[DFT-r2SCAN] La8IrAl2 (space group C2/m): EFG V_zz (Al) = -1.38 ×10²¹ V/m², asymmetry parameter of the electric field gradient at Al = 0.51, unsigned quadrupole coupling constant (QCC) of Al = 4.88 MHz, highest ν_NQR(Al) = 1.40 MHz
[DFT-r2SCAN] La3Zn3Al (space group C2/m): ε″ (interband, 3 eV) = 8.8, ε″ (interband, 5 eV) = 5.9
[DFT-r2SCAN] CaMg₃Si₄O₁₂ (space group C2): calculated VBM–CBM gap = 5.67 eV
[r2SCAN+rVV10] HgPdSe₂ (space group C2/m): first-neighbor distance r(Pd–Se) = 2.47 Å, first-neighbor distance r(Hg–Se) = 2.51 Å
[r2SCAN+rVV10] Tl₃CuTe₂Se₆ (space group C2/m): DOS at the Fermi level (SOC included) = 0.07 per eV per atom
[DFT-r2SCAN] Pd2Cu2Ag3 (space group Cmmm): bare intraband plasma frequency ħω_p = 6.28 eV, lowest of the three principal unscreened plasma energies = 5.89 eV, localized surface plasmon resonance quality factor −ε_1/ε_2 at 633 nm = 0.62, fraction of incident sunlight absorbed by an opaque specimen = 31 %, luminous transmittance T_lum for a 10 nm thin film = 31 %, width of the hyperbolic region = 0.00 eV
[DFT-r2SCAN] Zr6MoIn (space group R-3) (remark: metallic, and in good metals electrons carry most of the heat): bulk/shear modulus ratio = 2.27, longitudinal elastic wave velocity (v_l) = 4.65 km/s, transverse elastic wave velocity v_t = 2.45 km/s, average sound velocity = 2.74 km/s, Debye temp. = 291 K, amorphous limit of the lattice thermal conductivity = 0.68 W/(m·K)
[r2SCAN+rVV10] ordered KBr₀.₂₅Cl₀.₇₅ (space group Cmmm): average Bader charge of K = 0.85 e, average Bader charge of Br = -0.82 e, average Bader charge of Cl = -0.85 e